Computed values

We ran DFT-r2SCAN on NbPrBa$_{2}$O$_{6}$ [P2$_{1}$/c] (remark: 4f levels left out) and found that its calculated band gap is 3.54 eV. We ran r2SCAN+U on BaCo$_{2}$P$_{2}$O$_{8}$ [R$\bar{3}$] and found that its calculated band gap is 2.86 eV. We ran DFT-HSE06 on BiBa$_{2}$At [Fd$\bar{3}$m] and found that its calculated band gap is 1.35 eV. When PdSe$_{2}$Br$_{6}$ [P$\bar{1}$] is calculated with HSEsol, the calculated band gap is 2.44 eV. We ran DFT-HSE06 on BaB2O3F2 [P31m] and found that its calculated band gap is 8.94 eV. We ran r2SCAN+rVV10 on Li2CaSiSe4 [I-4] and found that its calculated band gap is 3.03 eV. We ran r2SCAN+rVV10 on Zn$_{5}$ClO$_{31}$N$_{9}$ [P1] and found that its calculated band gap is 2.87 eV. We ran DFT-HSE06 on CoSr$_{2}$H$_{5}$ [I4mm] and found that its calculated band gap is 0.91 eV. When AlCrO2(OH)2 [Pc] is calculated with DFT-PBE, the calculated band gap is 2.36 eV. When ordered Cs$_{0.5}$Rb$_{0.5}$H [R$\bar{3}$m] (start: HSE06) is calculated with GW (G0W0 from HSE06), the calculated band gap is 5.22 eV. When Cs2SiH2Br4 [P42/mnm] is calculated with r2SCAN+rVV10, the calculated band gap is 4.30 eV. When Be$_{3}$LiNa$_{2}$As$_{3}$ [P$\bar{6}$m2] is calculated with DFT-HSE06, the calculated band gap is 1.24 eV. We ran r2SCANh on KLaAlF7 [P21] and found that its calculated band gap is 8.87 eV. We ran r2SCANh on TlFeC$_{2}$O$_{6}$ [R$\bar{3}$] and found that its calculated band gap is 2.90 eV. When Li$_{2}$C$_{9}$O$_{3}$ [P$\bar{6}$] is calculated with DFT-HSE06, the calculated band gap is 0.00 eV. When Al$_{3}$NiLu$_{3}$Ge$_{2}$ [P$\bar{6}$2m] is calculated with DFT-r2SCAN, the calculated band gap is 0.00 eV.